Simulation summary

BEEF-vdW run on NbTa₃Hf₃C₇ (space group I4mm), substitutional P impurity at the C site (PC) (site 1 of 7), x_P = 7.14% finished: density of states N(E) averaged over approximately E_F ± 0.4 eV = 0.286 states/eV per atom
optB88-vdW run on AlCuBaSi₂ (space group I-4m2), substitutional Zn impurity at the Si site (ZnSi), 1/10 substitution finished: energy of substitution = -0.2 eV